DFT results

When GaMe3 adsorbed on fluorinated hexagonal La2O3(0001), with 15.0 F per nm² (molecularly adsorbed at 0.83 per nm²) is calculated with r2SCAN+rVV10 (remark: one of several forms of this termination; the surface is metastable, as it has a lower form), the shortest bond from adsorbate C to surface La is 2.99 Å, the shortest bond from adsorbate Ga to surface F is 2.13 Å and the largest change in Ga-C bond length on adsorption is 0.042 Å.